First-principles data

We ran DFT-HSE06 on In1 O1 Y3 [Pm$\bar{3}$m] (lattice parameters set to Y$_3$AlO values) and found that its density of states within about 0.2 eV of the Fermi level is 0.486 states/eV per atom.
We ran DFT (LDA) on PtIn2 [Fm-3m] and found that its density of states within about 0.2 eV of the Fermi level is 0.370 states/eV per atom and its mean Fermi velocity is 11.59 10⁵ m/s.
When Mg4PtPdGe2 [P-6m2] is calculated with optB86b-vdW, the density of states within about 0.2 eV of the Fermi level is 0.240 states/eV per atom.
We ran DFT-r2SCAN on Ge2 Mg1 Pt1 Sr1 [I$\bar{4}$m2] (under biaxial strain of +1.5% in the (001) plane) and found that its density of states within about 0.2 eV of the Fermi level is 0.335 states/eV per atom, its energy relative to the unstrained cell is 3.709 meV/atom and its mean in-plane stress, positive in tension is 1.797 GPa.
When ordered ZrS$_{0.5}$Se$_{0.5}$Te [P3m1] (-0.8% uniaxial deformation along [11$\bar{2}$0]) is calculated with HSE06+D3(BJ), the density of states within about 0.2 eV of the Fermi level is 0.187 states/eV per atom, the energy relative to the unstrained cell is 0.494 meV/atom and the uniaxial stress, positive in tension is -0.637 GPa.
When VWS3Se [P3m1] is calculated with DFT (LDA), the density of states within about 0.2 eV of the Fermi level is 0.498 states/eV per atom, the spin polarisation near the Fermi level is -5.07 % and the largest spin moment on one atom is 0.248 μB.
When Ag2 Se3 Si1 [Imm2] is calculated with AM05, the density of states within about 0.2 eV of the Fermi level is 0.072 states/eV per atom.
When Cu2 In1 [C2/c] (under biaxial strain of +2.4% in the (010) plane) is calculated with DFT-PBEsol, the density of states within about 0.2 eV of the Fermi level is 0.282 states/eV per atom, the energy relative to the unstrained cell is 7.541 meV/atom and the mean in-plane stress, positive in tension is 3.214 GPa.
When C2 N3 Ru2 W3 [P$\bar{6}$m2] is calculated with r2SCAN+SOC, the density of states within about 0.2 eV of the Fermi level is 0.518 states/eV per atom, the largest spin moment on one atom is 0.829 μB and the largest orbital moment on one atom, in size is 0.007 μB.
We ran DFT-PBEsol on Ca3 Cd2 Sb4 [C2/m] and found that its density of states within about 0.2 eV of the Fermi level is 0.222 states/eV per atom.
We ran optB86b-vdW on CaCuO2 [P4/mmm] (+0.8% biaxial strain in the (110) plane) and found that its density of states within about 0.2 eV of the Fermi level is 0.180 states/eV per atom, its mean Fermi velocity is 6.591 10⁵ m/s, its energy relative to the unstrained cell is 1.074 meV/atom and its mean in-plane stress, positive in tension is 2.105 GPa.
We ran DFT-PBEsol on Cl6 K1 Re1 [R$\bar{3}$] and found that its density of states within about 0.2 eV of the Fermi level is 0.547 states/eV per atom, its spin polarisation near the Fermi level is 99.97 %, its shear modulus (Hill average) is 4.77 GPa, its Young's modulus (Hill average) is 12.58 GPa, its elastic constant C11 is 14.47 GPa and its elastic constant C12 is 7.19 GPa.
When Cu3 S1 [Cmcm] is calculated with DFT-PBEsol, the density of states within about 0.2 eV of the Fermi level is 0.336 states/eV per atom.
When HfTeSe [C2/m] is calculated with rVV10, the density of states within about 0.2 eV of the Fermi level is 0.118 states/eV per atom.
We ran optB88-vdW on Hf5 Ni1 [P4/mmm] and found that its density of states within about 0.2 eV of the Fermi level is 1.029 states/eV per atom.
When As2 In5 N3 [R3m] is calculated with DFT-r2SCAN, the density of states within about 0.2 eV of the Fermi level is 0.107 states/eV per atom.
When Au1 In2 Nb1 [P4/mmm] is calculated with OFR2, the density of states within about 0.2 eV of the Fermi level is 0.361 states/eV per atom and the mean Fermi velocity is 4.657 10⁵ m/s.
When L12 CrNi3 [Pm-3m] is calculated with WC, the density of states within about 0.2 eV of the Fermi level is 1.225 states/eV per atom, the mean Fermi velocity is 1.891 10⁵ m/s, the spin polarisation near the Fermi level is 71.28 % and the largest spin moment on one atom is 2.158 μB.
When C2 Rh1 Y1 [Amm2] (-1% uniaxial deformation along [010]) is calculated with DFT (LDA), the density of states within about 0.2 eV of the Fermi level is 0.194 states/eV per atom.
When Hf2 N3 Y1 [I4/mmm] is calculated with MS0, the density of states within about 0.2 eV of the Fermi level is 0.234 states/eV per atom.
We ran DFT-PBEsol on C2 Cr1 [P6/mmm] (lattice parameters set to CrB$_2$ values) and found that its density of states within about 0.2 eV of the Fermi level is 0.637 states/eV per atom, its mean Fermi velocity is 4.367 10⁵ m/s, its spin polarisation near the Fermi level is 31.44 % and its largest spin moment on one atom is 1.970 μB.
We ran DFT-HSE06 on C1 Ga1 Hf1 Nb1 [P6$_3$mc] (lattice parameters set to HfNbCSn values) and found that its density of states within about 0.2 eV of the Fermi level is 0.250 states/eV per atom.
We ran DFT (LDA) on Sb3 Si1 Ti2 [P$\bar{4}$m2] and found that its density of states within about 0.2 eV of the Fermi level is 0.394 states/eV per atom.
When Ga1 N1 P1 Sb1 [P3m1] is calculated with MS2, the density of states within about 0.2 eV of the Fermi level is 0.322 states/eV per atom.
When ThCr2Si2-type SrCo2Si2 [I4/mmm] is calculated with HSE12, the density of states within about 0.2 eV of the Fermi level is 0.180 states/eV per atom.
When C2 Mo3 N2 Ti1 [I4/mmm] is calculated with DFT-HSE06, the density of states within about 0.2 eV of the Fermi level is 0.475 states/eV per atom.
When Ag3 Au1 La2 [Pmm2] (at 3 gigapascals) is calculated with DFT-HSE06, the density of states within about 0.2 eV of the Fermi level is 0.648 states/eV per atom.
When Mg1 Pd1 Rh1 Zn1 [F$\bar{4}$3m] is calculated with r2SCAN-L, the density of states within about 0.2 eV of the Fermi level is 0.307 states/eV per atom and the mean Fermi velocity is 6.581 10⁵ m/s.
We ran DFT-PBEsol on Cr5 Ga2 Hf1 [P$\bar{4}$m2] and found that its density of states within about 0.2 eV of the Fermi level is 0.848 states/eV per atom, its shear modulus (Hill average) is 91.95 GPa, its Young's modulus (Hill average) is 237.5 GPa, its elastic constant C11 is 351.4 GPa, its elastic constant C12 is 88.02 GPa and its elastic constant C13 is 121.8 GPa.
We ran DFT (LDA) on Ta2GaC MAX phase [P63/mmc] and found that its density of states within about 0.2 eV of the Fermi level is 0.390 states/eV per atom.
When L10 VIr (under biaxial strain of +1% in the (100) plane) is calculated with DFT-PBEsol, the density of states within about 0.2 eV of the Fermi level is 1.099 states/eV per atom, the mean Fermi velocity is 4.477 10⁵ m/s, the energy relative to the unstrained cell is 4.990 meV/atom and the mean in-plane stress, positive in tension is 5.828 GPa.
When Bi1 Cs1 Na2 [Pmmn] is calculated with DFT-PBEsol, the density of states within about 0.2 eV of the Fermi level is 0.141 states/eV per atom.